formula; system; theory; remark; result
an adlayer of atomic I on Si-terminated IrSi(011) (axes b < a < c); 1.57 nm² cell; rev-vdW-DF2; -; "work function of the adsorbate-covered surface at 0.6 per nm² 5.13 eV; mean Bader charge per adsorbate at 0.6 per nm² -0.47 e; work function of the adsorbate-covered surface at 2.5 per nm² 5.26 eV; mean Bader charge per adsorbate at 2.5 per nm² -0.36 e; work function of the adsorbate-covered surface at 3.8 per nm² 5.22 eV; mean Bader charge per adsorbate at 3.8 per nm² -0.32 e"
third intermediate in the aqueous cleavage of the Si-N bond of Si(NH2)3-N(CH3)2 (a cluster model of SiCN) by water (helped by H3PO4); "3 further explicit waters, etchant at 1 mol/L, associative path; at this point: adduct"; B3LYP-D4/C-PCM; -; Si–N(leaving group) distance 2.018 Å
wurtzite ZnO with Be on 25% of the cation sites; (0001) film at -1% biaxial strain, one quasi-random Zn36Be12O48 cell, single domain; r2SCAN meta-GGA; the same calculation in r2SCAN+rVV10 missed its lab check; d33,f (clamped film, out-of-plane) 2.55 pm/V
an isolated pair of neutral Si and Rh atoms; lowest electronic state found, positive if the Rh end is positive; scalar-relativistic r²SCAN; -; "net electric dipole at a pair distance of 1.1 Å -2.45 D; net electric dipole at a pair distance of 1.2 Å -2.03 D; net electric dipole at a pair distance of 1.3 Å -1.43 D; net electric dipole at a pair distance of 1.4 Å -0.88 D; net electric dipole at a pair distance of 1.5 Å -0.42 D; net electric dipole at a pair distance of 1.6 Å -0.06 D"
neutral Sc atom interacting with a neutral Se atom in vacuum; lowest-energy state found, with respect to the isolated atoms; scalar-relativistic CCSD(T); not checked against measurements; "V(r = 0.6 Å) 704.8 eV; V(r = 0.7 Å) 431.8 eV; V(r = 0.8 Å) 278.0 eV; V(r = 0.9 Å) 181.4 eV; V(r = 1 Å) 117.6 eV; V(r = 1.1 Å) 76.28 eV"
gaseous CH2FI; name: fluoroiodomethane; ωB97M-V//ωB97X-D3(BJ); "not checked against measurements; spin-contaminated; not a one-electron transition, so may not be a spectrum's first strong band"; E(neutral) − E(anion) at the optimised anion geometry (weakly bound fragments) 3.16 eV
reaction Mo(PhEt)2* + O* → Mo(cyclo[C(CHCH3)CHCHCHCHCH])(PhEt)* + OH* on Mo(110); PhEt: ethylbenzene; optB88-vdW//rev-vdW-DF2; the same calculation in rev-vdW-DF2 missed its lab check; activation energy relative to the separately adsorbed reactants 1.42 eV
gas-phase reaction YCl2(SMe) → YCl2 + SMe; -; a collision-limit estimate on PBE0-D3(BJ); not checked against measurements; "log10(k∞,max/s⁻¹) at 200 °C -21.3; log10(k∞,max/s⁻¹) at 300 °C -14.4; log10(k∞,max/s⁻¹) at 400 °C -9.5"
HF2⁻ attack on an In(OH)2(H2O)-AsH2 cluster representing InAs with In–As bond rupture in aqueous medium; pathway with the entering group first bound to the metal, at 1 M etchant with 3 more explicit waters; LC-ωPBE-D3(BJ)/SMD//B3LYP-D4; "this method missed its lab check; includes the metal's uptake of water; the metal may hold too few waters"; "G_rel of intermediate 3 (bond intact, new non-H2O ligand on metal, zero at separated reactants, 25 °C) 5.7 kJ/mol; ΔG(TS4) vs. separated reactants (In–As cleavage, 25 °C) 20.5 kJ/mol; free energy of the product complex with respect to the isolated reactants at 25 °C 12.8 kJ/mol"
Si(100)(2×1)-H, one H atop each dimer atom; "etch step (*Si)2Si(OH)2 + H2O2(g) → (*Si)Si(OH)3 + *Si(OH) (H2O2 breaking the Si-Si back bond; once the site has reacted with 1 H2O), surface unit cell of 1.18 nm²"; RPBE//r²SCAN+rVV10; not checked against measurements; reaction energy ΔEr from the isolated reactants to the product -3.78 eV
the gas-phase reaction Si(CH3)3(NHSi(CH3)3) + Si(OH)(OSiH3)3 → Si(OH)(CH3)3 + Si(CH3)3(NHSi(OSiH3)3); "second reactant: a molecular model of a lone silanol; surface modeled: silica"; ωB97X-D3(BJ); -; "S(TS) − S(separated reactants) at 298 K and 1 bar on the singlet spin surface -279.5 J/(mol K); ΔZPE‡ (singlet, relative to separated reactants) 17.8 kJ/mol"
tungsten-doped R3m InGaZnO4 with a dopant concentration of 3.1×10²¹ cm⁻³ (25% of the gallium sites); ordered uncharged dopants of point symmetry m, crystal with separate gallium and zinc layers, r2SCAN-optimized lattice of the undoped material, spin-orbit effects ignored; LAK on r²SCAN geometries; "not checked against measurements; another form is close in energy, and other methods may prefer it; its carriers are neither clearly free nor bound; the conduction band edge is ill-defined"; "lowest majority-spin CBM sublevel shift (doped minus undoped) -0.341 eV; spectral weight carried by the lowest component of the split majority-spin conduction band edge 69 %; energy change from undoped to doped crystal for the second-lowest majority-spin sublevel of the conduction band minimum 0.838 eV; spectral weight of the second-lowest level into which the conduction band edge splits (majority spin) 14 %; shift on doping of the third-lowest level into which the conduction band edge splits (majority spin) 1.175 eV; spectral weight of the third-lowest level into which the conduction band edge splits (majority spin) 11 %"